Q: What does rev-vdW-DF2 give for one Mg-for-Al substitution 5.7 Å deep in NiAl(100) with Al termination?
A: The height of Mg above the clean surface's top atoms is -5.71 Å, the displacement of Mg from the lattice site is 0.02 Å, the distance from Mg to the nearest Ni is 2.55 Å, the distance from Mg to the nearest Al is 2.87 Å, the Bader charge of Mg is 1.50 e and the largest displacement of a host atom is 0.09 Å.